DFT results

| Crystal | Case | Method | Remark | Result |
|---|---|---|---|---|
| amorphous In-Ga oxide (In:Ga = 2:1) | In atom (neighbours O at 2.11, 2.13, 2.15, 2.24, 2.25 and 2.39 Å; nearest metal In at 3.35 Å; 3.11 Å from the defect) at interstitial H (charge +1; as a hydroxyl; nearest metals Ga at 2.4 Å, In at 2.6 Å, Ga at 2.9 Å, In at 2.9 Å and In at 3.1 Å) | HSE06 on r2SCAN geometries | such values missed their lab check, which had only other elements; a learned potential made the glass | C_Q(¹¹⁵In) 206 MHz; asymmetry parameter η of the electric field gradient tensor 0.47 |
| amorphous indium-gallium oxide (1:1 In:Ga) | In atom (bonded to 5 O; 3.20 Å from the defect) at an O vacancy holding two H (charge 0; as two H on metals; the missing O was bonded to 3 Ga; nearest metals Ga at 1.6 Å, Ga at 2.1 Å, Ga at 2.4 Å, In at 3.3 Å and Ga at 3.4 Å) | HSE06 on r2SCAN geometries | such values missed their lab check, which had only other elements; a learned potential made the glass; includes a lasting rearrangement of the glass | C_Q(¹¹⁵In) -296 MHz |
| amorphous indium-zinc oxide (1:3 In:Zn) | In atom (bonded to 5 O; 3.36 Å from the defect) at an O vacancy (charge +2; the missing O was bonded to 2 In and 2 Zn; nearest metals Zn at 2.3 Å, Zn at 2.4 Å, In at 2.5 Å, In at 2.6 Å and Zn at 2.9 Å) | HSE06 on r2SCAN geometries | such values missed their lab check, which had only other elements; a learned potential made the glass | C_Q(¹¹⁵In) 189 MHz |
| amorphous In-Ga-Zn oxide (In:Ga:Zn = 2:1:3) | In atom (bonded to 4 O at 2.04 to 2.17 Å), defect-free, quenched sample 3 | LAK on r2SCAN geometries | such values missed their lab check, which had only other elements; a learned potential made the glass | C_Q(¹¹⁵In) 180 MHz |
| amorphous 3:1:1 indium-gallium-zinc oxide | In atom (bonded to 4 O and 1 H; to 4 O without the defect; 1.76 Å from the defect) at interstitial H (charge -1; as H on metal; nearest metals Zn at 1.7 Å, In at 1.8 Å, Zn at 2.8 Å, Ga at 3.1 Å and In at 3.2 Å) | DFT (r2SCAN) | such values missed their lab check, which had only other elements; a learned potential made the glass; usually not the lowest form at this charge | C_Q(¹¹⁵In) -374 MHz; asymmetry parameter η of the electric field gradient tensor 0.46 |
| amorphous 3:2:1 indium-gallium-zinc oxide | In atom (bonded to 5 O; 2.98 Å from the defect) at interstitial H (charge -1; as H on metal; nearest metals In at 1.8 Å, Ga at 2.5 Å, Zn at 2.7 Å, In at 3.0 Å and Ga at 3.1 Å) | HSE06 on r2SCAN geometries | such values missed their lab check, which had only other elements; a learned potential made the glass; usually not the lowest form at this charge | C_Q(¹¹⁵In) 130 MHz |
| amorphous indium-gallium oxide (1:5 In:Ga) | In atom (bonded to 5 O; 3.31 Å from the defect) at an O vacancy (charge +2; the missing O was bonded to 3 Ga; nearest metals Ga at 1.6 Å, Ga at 2.4 Å, Ga at 3.1 Å, In at 3.3 Å and Ga at 3.6 Å) | DFT (r2SCAN) | such values missed their lab check, which had only other elements; a learned potential made the glass; includes a lasting rearrangement of the glass | C_Q(¹¹⁵In) -182 MHz; asymmetry parameter η of the electric field gradient tensor 0.43 |
| amorphous 10:1:1 indium-gallium-zinc oxide | In atom (bonded to 6 O; 3.23 Å from the defect) at an O vacancy with one H 3.6 Å away (charge -1; as H on metal; the missing O was bonded to 3 In and 1 Zn; the metals nearest to the vacant site are In at 1.7 Å, In at 2.0 Å, In at 2.3 Å, In at 3.5 Å and In at 3.9 Å) | HSE06 on r2SCAN geometries | such values missed their lab check, which had only other elements; a learned potential made the glass; it may ionize in a larger cell; metals trap two of the electrons, and in HSE06 such forms are almost never as stable as charge +1 | C_Q(¹¹⁵In) -191 MHz |
| amorphous indium-zinc oxide (2:1 In:Zn) | In atom (bonded to 4 O; 3.48 Å from the defect) at an O vacancy holding two H (charge +2; as one H on metal and a hydroxyl; the missing O was bonded to 4 In; nearest metals In at 1.9 Å, In at 2.4 Å, In at 2.5 Å, In at 2.9 Å and Zn at 3.5 Å) | HSE06 on r2SCAN geometries | such values missed their lab check, which had only other elements; a learned potential made the glass | C_Q(¹¹⁵In) 384 MHz |
| amorphous indium-zinc oxide (1:5 In:Zn) | In atom (bonded to 5 O; to 6 O without the defect; 2.45 Å from the defect) at an O vacancy holding two H (charge 0; as two H on metals; the missing O was bonded to 2 In and 2 Zn; nearest metals Zn at 1.9 Å, In at 2.2 Å, In at 2.5 Å, Zn at 2.7 Å and Zn at 3.6 Å) | DFT (r2SCAN) | such values missed their lab check, which had only other elements; a learned potential made the glass | C_Q(¹¹⁵In) -319 MHz; asymmetry parameter η of the electric field gradient tensor 0.66 |
| amorphous indium-zinc oxide (1:2 In:Zn) | In atom (bonded to 5 O; to 6 O without the defect; 2.22 Å from the defect) at an O vacancy (charge 0; the missing O was bonded to 1 In and 3 Zn; nearest metals Zn at 1.7 Å, Zn at 1.8 Å, In at 2.2 Å, Zn at 2.7 Å and In at 3.0 Å) | DFT (r2SCAN) | such values missed their lab check, which had only other elements; a learned potential made the glass; it may ionize in a larger cell; includes a lasting rearrangement of the glass | C_Q(¹¹⁵In) -117 MHz; asymmetry parameter η of the electric field gradient tensor 0.36 |
| amorphous indium-zinc oxide (5:1 In:Zn) | In atom (bonded to 6 O; 3.29 Å from the defect) at interstitial H (charge -1; as H on metal; nearest metals Zn at 1.8 Å, In at 2.0 Å, In at 3.3 Å, In at 3.3 Å and In at 3.4 Å) | HSE06 on r2SCAN geometries | such values missed their lab check, which had only other elements; a learned potential made the glass; usually not the lowest form at this charge | C_Q(¹¹⁵In) 182 MHz |
| amorphous 4:1:1 indium-gallium-zinc oxide | In atom (bonded to 5 O; 3.64 Å from the defect) at an O vacancy with one H 2.9 Å away (charge -1; as H on metal; the missing O was bonded to 3 In and 1 Zn; the metals nearest to the vacant site are In at 1.9 Å, In at 2.1 Å, Zn at 2.2 Å, In at 2.2 Å and In at 3.6 Å) | LAK on r2SCAN geometries | such values missed their lab check, which had only other elements; a learned potential made the glass; it may ionize in a larger cell; metals trap two of the electrons, and in HSE06 such forms are almost never as stable as charge +1 | C_Q(¹¹⁵In) -204 MHz |
| reduced-density amorphous InGaZnO4 (ρ = 4.75 g cm⁻³) | In atom (bonded to 6 O; 3.16 Å from the defect) at an O vacancy (charge +2; the missing O was bonded to 2 In and 1 Ga; nearest metals Ga at 2.1 Å, In at 2.3 Å, In at 3.2 Å, In at 3.2 Å and Zn at 4.0 Å) | DFT (r2SCAN) | such values missed their lab check, which had only other elements; a learned potential made the glass; includes a lasting rearrangement of the glass | C_Q(¹¹⁵In) -284 MHz; asymmetry parameter η of the electric field gradient tensor 0.56 |
| amorphous 4:2:3 indium-gallium-zinc oxide | In atom (bonded to 5 O; to 6 O without the defect; 2.57 Å from the defect) at an O vacancy holding one H (charge -1; as H on metal; the missing O was bonded to 1 In, 1 Ga and 1 Zn; nearest metals Ga at 1.8 Å, Zn at 2.5 Å, In at 2.6 Å, Zn at 3.0 Å and In at 3.5 Å) | DFT (r2SCAN) | such values missed their lab check, which had only other elements; a learned potential made the glass; it may ionize in a larger cell; metals trap two of the electrons, and in HSE06 such forms are almost never as stable as charge +1 | C_Q(¹¹⁵In) -186 MHz; asymmetry parameter η of the electric field gradient tensor 0.64 |
| amorphous 1:3:2 indium-gallium-zinc oxide | In atom (bonded to 6 O; 2.98 Å from the defect) at interstitial H (charge -1; as a hydroxyl; nearest metals Zn at 2.3 Å, Zn at 2.4 Å, Ga at 2.6 Å, In at 2.6 Å and In at 3.0 Å) | HSE06 on r2SCAN geometries | such values missed their lab check, which had only other elements; a learned potential made the glass; metals trap two of the electrons, and in HSE06 such forms are almost never as stable as charge +1 | C_Q(¹¹⁵In) -118 MHz |
| amorphous indium-gallium oxide (3:1 In:Ga) | In atom (bonded to 5 O at 2.07 to 2.13 Å), defect-free, quenched sample 6 | LAK on r2SCAN geometries | such values missed their lab check, which had only other elements; a learned potential made the glass | C_Q(¹¹⁵In) 234 MHz |
| amorphous indium-zinc oxide (1:1 In:Zn) | In atom (with a share of the trapped electrons; neighbours O at 2.07, 2.15, 2.31 and 2.58 Å; nearest metal In at 2.67 Å; 2.65 Å from the defect) at interstitial H (charge -1; as a hydroxyl; nearest metals In at 2.6 Å, Zn at 2.6 Å, In at 2.6 Å, In at 2.9 Å and Zn at 2.9 Å) | DFT (r2SCAN) | such values missed their lab check, which had only other elements; a learned potential made the glass; metals trap two of the electrons, and in HSE06 such forms are almost never as stable as charge +1; includes a lasting rearrangement of the glass | C_Q(¹¹⁵In) -364 MHz; asymmetry parameter η of the electric field gradient tensor 0.83 |
| am-In2O3 | In atom (bonded to 5 O; 2.69 Å from the defect) at interstitial H (charge -1; as a hydroxyl; nearest metals In at 2.3 Å, In at 2.7 Å, In at 2.7 Å, In at 2.8 Å and In at 3.1 Å) | DFT (r2SCAN) | such values missed their lab check, which had only other elements; a learned potential made the glass; it may ionize in a larger cell; metals trap two of the electrons, and in HSE06 such forms are almost never as stable as charge +1; includes a lasting rearrangement of the glass | C_Q(¹¹⁵In) 161 MHz; asymmetry parameter η of the electric field gradient tensor 0.86 |
| amorphous 2:1:1 indium-gallium-zinc oxide | In atom (bonded to 5 O; 3.88 Å from the defect) at an O vacancy holding one H (charge +1; as H on metal; the missing O was bonded to 1 In, 2 Ga and 1 Zn; nearest metals Ga at 1.8 Å, Zn at 1.8 Å, In at 2.2 Å, Ga at 2.9 Å and In at 3.7 Å) | HSE06 on r2SCAN geometries | such values missed their lab check, which had only other elements; a learned potential made the glass | C_Q(¹¹⁵In) -233 MHz |
| amorphous 1:1:2 indium-gallium-zinc oxide | In atom (neighbours O at 2.07, 2.11, 2.19 and 2.26 Å; H at 1.80 and 2.44 Å; nearest metal Zn at 3.07 Å; 1.8 Å from the defect) at an O vacancy holding two H (charge 0; as two H on metals; the missing O was bonded to 1 In, 1 Ga and 2 Zn; nearest metals In at 2.1 Å, Zn at 2.1 Å, Zn at 2.1 Å, Ga at 2.5 Å and Zn at 3.4 Å) | LAK on r2SCAN geometries | such values missed their lab check, which had only other elements; a learned potential made the glass | C_Q(¹¹⁵In) -243 MHz; asymmetry parameter η of the electric field gradient tensor 0.25 |
| amorphous In-Ga-Zn oxide (In:Ga:Zn = 5:1:6) | In atom (bonded to 7 O; 3.86 Å from the defect) at interstitial H (charge +1; as a hydroxyl; nearest metals Zn at 2.2 Å, In at 2.5 Å, Zn at 2.5 Å, In at 2.5 Å and In at 2.6 Å) | LAK on r2SCAN geometries | such values missed their lab check, which had only other elements; a learned potential made the glass | C_Q(¹¹⁵In) 133 MHz |